- SiH2CH3 on Si-terminated CoSi2(111) with 1.3 iPr-amd nm⁻² preadsorbed, 1.49 nm² cell, iPr-amd: N,N'-diisopropylacetamidinate: rev-vdW-DF2 (remark: this method missed its lab check on clean surfaces) formation energy w.r.t. CH4(g) + SiH4(g) + H2(g) -0.41 eV
- aqueous-phase scission of the hafnium–oxygen bond in Hf(OH)3-OHf(OH)3 (a molecular model for HfO2) by the H2PO4⁻ ion, with 3 extra explicit water molecules and 1 M etchant, route where the new group first attaches to the metal: LC-ωPBE-D3(BJ)/SMD//B3LYP-D4 (remark: this method missed its lab check; the change with temperature is unreliable; the metal has fewer neighbors than in many solids, so may react far more easily than its film; the metal may hold too few waters; ωB97M-V's barriers on metals are below measured ones; forms with a further bridge, which can be much lower, were left out) log10 of the reaction rate per bond in 1/s from the Eyring equation at 80 °C with 1 M etchant 6.6, log10 of the reaction rate per bond in 1/s from the Eyring equation at 160 °C with 1 M etchant 7.9
- hydroxylated rutile SnO2(110) with 4.7 terminal OH and 4.7 bridging OH per nm², reaction O-ZnMe* + H2O → O-Zn(OH)* + CH4 (co-reactant's ligand exchange; following O-H* + ZnMe2 → O-ZnMe* + CH4; the grafted Zn is bonded to one O and one OH of the surface), surface cell area 1.29 nm²: r2SCAN+rVV10 (remark: not checked against measurements; other bonds change too; sensitive to the slab's thickness) reaction energy with both reactants and products at infinite separation -0.93 eV, reaction energy from separated reactants to adsorbed products, before desorption -1.24 eV, E_des of the gaseous product 0.31 eV
- α-quartz SiO2(10-10) with 7.6 vicinal silanols per nm², etch step (*O)2SiF2 + HF(g) → (*O)SiF3 + *OH (HF breaking the Si-O back bond; once the site has reacted with 1 HF), 1.31 nm² cell: transition-state theory on HSE06-D3(BJ)//r2SCAN+rVV10 with a ωB97M-V cluster correction (remark: r2SCAN+rVV10 missed its lab check on barriers) log10(r/s⁻¹) for barrier crossing per vacant site from the gas at 1 Torr and 250 °C -6.8, log10(r/s⁻¹) for barrier crossing per vacant site from the gas at 1 Torr and 600 °C -3.1, log10 of the elementary-step rate constant in s⁻¹ from the adsorbed state at T = 25 °C -14.7, log10 of the elementary-step rate constant in s⁻¹ from the adsorbed state at T = 250 °C -3.1, log10 of the elementary-step rate constant in s⁻¹ from the adsorbed state at T = 600 °C 3.1
- monoclinic HfO2 in P2_1/c, No. 14, Nb–Sn defect pair (Nb_Hf–Sn_Hf), net charge +1 e: DFT (r2SCAN) (remark: such values missed their lab check) initial-state O 1s BE shift vs. pristine bulk (one atom, 1.1 Å from defect center) 0.69 eV, initial-state O 1s BE shift vs. pristine bulk (one atom, 1.5 Å from defect center) 0.33 eV, initial-state O 1s BE shift vs. pristine bulk (one atom, 2.5 Å from defect center) 0.89 eV, initial-state O 1s BE shift vs. pristine bulk (one atom, 2.6 Å from defect center) 0.47 eV, O 1s binding energy shift from the defect-free crystal in the initial-state approximation, for one atom 2.8 Å from the defect centre (lower value of 2 site types at this distance) 0.18 eV, initial-state O 1s core-level binding energy shift relative to the pristine crystal for an atom 2.8 Å from the defect center (higher value of 2 inequivalent site types at that distance) 0.30 eV
- single layer of Al2Se3 adopting an α-In2Se3-type lattice, in a form that is polar, but stacked as AbBaC, on the polar form's lattice: DFT (LDA) (remark: not checked against measurements) total-energy difference E − E(polar) 2.31 meV per 5-atom cell
- tetragonal GeO2, Co interstitial: hybrid DFT (HSE06) minimum Co–O interatomic distance in charge state +3 1.79 Å, minimum Co–O interatomic distance in charge state +2 1.80 Å, minimum Co–O interatomic distance in charge state +1 1.85 Å
- amorphous Ga2O3, O atom (neighbours Ga at 1.91 Å (which has 5 O), Ga at 1.92 Å (4 O), Ga at 1.96 Å (4 O); 2.16 Å from the defect) at an O vacancy (charge +2; the missing O was bonded to 3 Ga; nearest metals Ga at 1.9 Å, Ga at 2.4 Å, Ga at 2.7 Å, Ga at 3.0 Å and Ga at 3.2 Å), 1 eV broadening, energy scale calibrated to ZnO's measured peak: r2SCAN with a full core hole (remark: such values missed their lab check; a learned potential made the glass) O K-edge absorption onset at a cross section of 0.25 Mb 532.81 eV, center of gravity of the O K-edge absorption from 528 to 548 eV 538.48 eV, oxygen K-edge absorption peak energy (1st of 3 peaks) 534.2 eV, energy of the 2nd of 3 maxima in the oxygen K-edge X-ray absorption spectrum 537.6 eV, energy of the 3rd of 3 peaks in the O K-edge XAS spectrum 541.5 eV